Calculations on Ac (actinium) [#225] with r2SCAN meta-GGA (remark: doubtful) yield a mean Fermi velocity of 3.640 10⁵ m/s. Calculations on VN [P-6m2] (on the lattice of NbN) with DFT (PBE) yield a mean Fermi velocity of 2.002 10⁵ m/s. With DFT-LDA, we obtain for ZrN (zirconium nitride) [#194] (remark: doubtful) a mean Fermi velocity of 4.821 10⁵ m/s. Calculations on SnInAg [#38] with r2SCAN meta-GGA yield a mean Fermi velocity of 11.58 10⁵ m/s. With DFT-LDA, we obtain for TaN [P63/mmc] (remark: doubtful) a mean Fermi velocity of 4.560 10⁵ m/s. Calculations on Pb3Tl [#225] with LAK (remark: doubtful) yield a mean Fermi velocity of 9.934 10⁵ m/s. Calculations on MgGePBi [#160] (pressurized to 8 GPa) with PBE+D3(BJ) yield a mean Fermi velocity of 9.248 10⁵ m/s. Calculations on InGaTe2 [C2/m] with vdW-DF-cx (remark: doubtful) yield a mean Fermi velocity of 8.399 10⁵ m/s.